DFT results

According to rev-vdW-DF2, the point defect Zn<sub>Cu</sub> (site 2 of 2) in CuSr (space group P6<sub>3</sub>/mmc) (sublattice concentration 1/16) (remark: doubtful: it includes the strain energy of another functional's geometry) has a ΔE<sub>sub</sub> of -0.18 eV.

At the HSE06 level, the point defect Ga<sub>Al</sub> (site 1 of 2) in Al<sub>2</sub>NbTi (space group I-4m2) (sublattice concentration 1/18) (remark: doubtful: it includes the strain energy of another functional's geometry) shows a ΔE<sub>sub</sub> of -0.05 eV.

According to HSE06, Ta substituting for Nb (next to 12 Al) in Ti3Nb3Al10 (space group Cmmm) (1 in 6) has a ΔE<sub>sub</sub> of 0.49 eV.

At the HSE06+D3(BJ) level, Cl substituting for Se (site 4 of 5) in Zr2Pt3Se10 (space group P-3m1) (1 in 30) shows a ΔE<sub>sub</sub> of -0.40 eV.

At the N12 level, the point defect Sn<sub>Ge</sub> in Rh<sub>3</sub>Ge<sub>2</sub> (space group P-3m1) (sublattice concentration 1/12) (remark: doubtful: it includes the strain energy of another functional's geometry) shows a ΔE<sub>sub</sub> of 0.73 eV.

At the r2SCAN+SOC level, the point defect Sb<sub>Si</sub> (site 3 of 5) in Ni<sub>3</sub>CoVSi<sub>7</sub> (space group Amm2) (sublattice concentration 1/14) shows a ΔE<sub>sub</sub> of 1.90 eV.

According to PET-MAD-S 1.6 (machine-learned potential), the point defect W<sub>Cu</sub> in orthorhombic CuSrO<sub>2</sub> (sublattice concentration 1/8) has a ΔE<sub>sub</sub> of -0.54 eV.

According to PBEsol, the point defect F<sub>O</sub> (site 2 of 3) in ordered Hf<sub>0.25</sub>Ti<sub>0.75</sub>O<sub>2</sub> (space group Immm) (sublattice concentration 1/32) has a ΔE<sub>sub</sub> of -0.46 eV.

According to r2SCAN+D3(BJ), a substitutional Se impurity at the Cl site (Se(Cl)) (site 1 of 3) in ordered RuCl2.5Br0.5 (space group Amm2, #38) (1 of 20 replaced) has a ΔE<sub>sub</sub> of 0.97 eV.

At the r²SCAN level, the point defect K<sub>Ba</sub> in AgAuMg<sub>2</sub>Ba (space group I4mm) (sublattice concentration 1/5) shows a ΔE<sub>sub</sub> of 1.23 eV.

According to PBEsol, the point defect Pb<sub>Si</sub> in Ni<sub>2</sub>NpSi<sub>2</sub> (space group I4/mmm) (sublattice concentration 1/16) (remark: doubtful) has a ΔE<sub>sub</sub> of 2.64 eV.

At the BEEF-vdW level, Be substituting for Zn in ZnTe (space group F-43m) (1 in 16) shows a ΔE<sub>sub</sub> of 0.42 eV.

According to HSE06, Si substituting for Sb (site 1 of 3) in GaAl5As3Sb3 (space group Pmm2) (1 in 6) (remark: doubtful: it includes the strain energy of another functional's geometry) has a ΔE<sub>sub</sub> of 1.36 eV.

At the r²SCAN level, the point defect Zr<sub>W</sub> in D019 Ir<sub>3</sub>W (sublattice concentration 1/6) shows a ΔE<sub>sub</sub> of -1.97 eV.

According to rVV10, the point defect Te<sub>Se</sub> (site 3 of 5) in Mo<sub>3</sub>NbS<sub>3</sub>Se<sub>5</sub> (space group Cm) (sublattice concentration 1/10) has a ΔE<sub>sub</sub> of 0.69 eV.

According to r²SCAN, Se substituting for As (next to 1 Al and 3 Ga) in Ga3AlN2As2 (space group P3m1) (1 in 8) (remark: doubtful: it includes the strain energy of another functional's geometry) has a ΔE<sub>sub</sub> of -0.36 eV.

At the HSE06 level, the point defect Bi<sub>W</sub> in tungsten diphosphide (space group C2/m) (sublattice concentration 1/12) shows a ΔE<sub>sub</sub> of 5.90 eV.

At the PBEsol level, the point defect N<sub>C</sub> in AuTi<sub>3</sub>C (space group Cmcm) (sublattice concentration 1/6) shows a ΔE<sub>sub</sub> of -2.20 eV.

According to r²SCAN, the point defect Ta<sub>Mo</sub> in AgMoCl<sub>6</sub> (space group R-3) (sublattice concentration 1/4) has a ΔE<sub>sub</sub> of -3.27 eV.

At the HSE06 level, the point defect Cd<sub>In</sub> (site 2 of 2) in In<sub>2</sub>YKCl<sub>6</sub> (space group R3) (sublattice concentration 1/6) shows a ΔE<sub>sub</sub> of 1.11 eV.

According to PBEsol, the point defect Bi<sub>Sb</sub> in Sc<sub>2</sub>SbSe (space group P-6m2) (sublattice concentration 1/12) has a ΔE<sub>sub</sub> of 0.62 eV.

According to MS0, Rb substituting for K in KHS (space group R3m) (1 in 12) (remark: doubtful: it includes the strain energy of another functional's geometry) has a ΔE<sub>sub</sub> of 0.04 eV.

According to r²SCAN, the point defect Ge<sub>As</sub> (4-fold site) in NiSrAs<sub>2</sub> (space group C2/c) (sublattice concentration 1/16) has a ΔE<sub>sub</sub> of 0.54 eV.

At the r²SCAN level, iridium-site erbium in CoSb2-type iridium pernitride (1-in-12 replacement) (remark: doubtful: it includes the strain energy of another functional's geometry) shows a ΔE<sub>sub</sub> of -2.69 eV.